Computed values

formula & space group & method & computed onset energy in excess of the band gap Eg [eV] & direct optical absorption onset E_onset at 10 μm⁻¹ [eV] & direct absorption coefficient at 589 nm [per μm] & ideal solar cell efficiency for a 0.5 μm thick absorber with direct absorption only [%] \\
\hline
Na2LaSbS4 & Imma & r2SCAN shifted to the HSE06 gap & 0.55 & 2.83 & 0.00 & 7.2 \\
CeAgCl6 & C2/m & r2SCAN+rVV10 shifted to the HSE06 gap & 0.18 & 1.59 & 1.4 & 19.6 \\
AcMgTcO6 & P312 & r2SCAN shifted to the HSE06 gap & 0.40 & 3.04 & 0.00 & 7.5 \\
delafossite AgRhO2 & R-3m & r2SCAN shifted to the HSE06 gap & 0.34 & 2.55 & 0.00 & 11.2 \\